First-principles data

When a Zr atom (bonded to 4 Cl, and to O of the surface) of intact adsorbed ZrCl4 on bare MgO(100) (coverage 0.71 per nm²) is calculated with r²SCAN ΔSCF on r²SCAN+rVV10 geometries (remark: its lab check passed, but had no case like this; its calibration, in a metal, may not carry over; a bond of the surface opens; less sure, as electrons probably drifted into a level that the hole pulls down; less sure for a transition metal in a compound), the EB(Zr 3d5/2) (adsorbate-free surface E_vac = 0, calibrated to one experimental line) is 186.93 eV.

We ran LAK on r²SCAN geometries on heavily phosphorus-doped 4H-SiC (P6_3mc) with 0.781% silicon-site substitution (3.8×10²⁰ cm⁻³) (neutral dopant in a periodic supercell, quasi-cubic site with 4 C neighbors, undoped r2SCAN lattice parameters, 3m site symmetry, without SOC) (remark: the same calculation in HSE06 missed its lab check; another form is close in energy, and other methods may prefer it) and found that its calculated bandgap shift upon doping, measured between the host-like band edges is -0.027 eV.

We ran ωB97M-V//ωB97X-D3(BJ) on the gas-phase dissociative electron attachment e⁻ + C2HCl3 → CHClCCl + Cl⁻ (parent molecule: trichloroethylene) (remark: not checked against measurements) and found that its thermodynamic threshold (T = 0 K) is 0.27 eV.

We ran r²SCAN+rVV10 on a (110)-oriented SrTiO₃/BaZrO₃ perovskite superlattice (2:2 cation layers per repeat, no external stress) (remark: not checked against measurements) and found that its energy of formation from the perovskites, 0.5 SrTiO₃ + 0.5 BaZrO₃ is 145.1 meV per formula unit.

When NH2 adsorbed on Ru(0001) precovered with 1.3 dmpd per nm² (1.59 nm² cell, dmpd: 2,4-dimethylpentadienyl) is calculated with RPBE//rev-vdW-DF2 (remark: the same calculation in rev-vdW-DF2 missed its lab check on clean surfaces), the formation energy relative to NH₃(g) and H₂(g) is -0.06 eV.

When the gas-phase reaction MoO2Br2 + B(OH)(OSiH3)2 → MoO(OB(OSiH3)2)(OH)Br2 (second reactant: a molecular model of boron's hydroxyl; surface modeled: silica) is calculated with transition-state theory with Eckart tunneling on PW6B95-D3(BJ)//ωB97X-D3(BJ) (remark: not checked against measurements; part of the path wasn't followed, so the barrier may be higher), the log10 rate constant (cm3 molecule-1 s-1, 100 °C, high-P limit) is -27.4, the log10 rate constant (cm3 molecule-1 s-1, 200 °C, high-P limit) is -25.1, the log10 rate constant (cm3 molecule-1 s-1, 300 °C, high-P limit) is -23.6 and the log10 rate constant (cm3 molecule-1 s-1, 400 °C, high-P limit) is -22.5.

We ran optB88-vdW//rev-vdW-DF2 on an adsorbed layer of N(CH₃)₂ on Al-terminated Al₃Ta(110) (surface cell area 1.4 nm²) (remark: not checked against measurements; lies above a mixture of thinner and denser layers in rev-vdW-DF2) and found that its average formation energy per adsorbate at a coverage of 5.0 nm⁻², relative to gas-phase CH₄, NH₃ and H₂ is 1.02 eV.

When the reaction Ti(CH3CH(CH3)O)2* + H* → Ti(CH3CH(CH3)O)* + CH3CH(CH3)OH* on Si-terminated C49-TiSi2(021) (axes a < c < b) is calculated with harmonic transition-state theory on optB88-vdW//rev-vdW-DF2 (remark: the same calculation in rev-vdW-DF2 missed its lab check on barriers; only an estimate, as no saddle converged), the log10 of the backward rate constant in site⁻¹ s⁻¹ at 300 °C and unit coverages is 10.2.